compound & space group & case & theory & remark & result \\
\hline
Co2PtNi & I4/mmm & neutral Pt-on-Co antisite, 36-atom cell, from the pure elements & MACE-MPA-0 (machine-learned potential) & - & defect formation energy 0.11 eV \\
Ba2IrO4 & I4/mmm & Cs substituting for Ba, 10% Cs & MS1 & - & electronic DOS in a window of about ±0.4 eV centered on the Fermi energy 0.492 states/eV per atom \\
Ca2NH & Fd-3m & neutral N vacancy, 32-atom cell & r²SCAN & - & total magnetic moment per cell 1 Bohr magnetons; largest single-site spin moment (m$_{max}$) 0.031 Bohr magnetons \\
NbRu$_{3}$ & - & thin (0001)-oriented layer, approximately 9 Å thick, with Co on the outermost Ru sites & HSE06 & - & calculated energy gap 0.00 eV \\
Ba2SrCaTi4O12 & I4mm & - & r²SCAN & doubtful: the cell and its end members may not have kept one structure & energy of mixing ΔE$_{mix}$ (reference states: BaSrTi$_{2}$O$_{6}$ and BaCaTi$_{2}$O$_{6}$, both in space group P4mm) 0.888 meV per atom \\
Fe$_{3}$Pt & #194 & (0001) surface, film thickness 10.6 Å & HSE06 & doubtful: the cells may be in different spin or electronic states, so their differences needn't come from the stated change & electronic DOS in a window of about ±0.2 eV centered on the Fermi energy 0.262 states/eV per atom; degree of spin polarisation around E$_{F}$ -11.88 %; largest single-site spin moment (m$_{max}$) 3.393 Bohr magnetons \\
HfSb2 & I4/mcm & (101) surface, 11.3 Å film & optB88-vdW & - & work function 4.42 eV \\
Sr3Bi2 & P-3m1 & (11-20) surface, 11.2 Å film & HSEsol & - & calculated minimum direct band gap 0.558 eV \\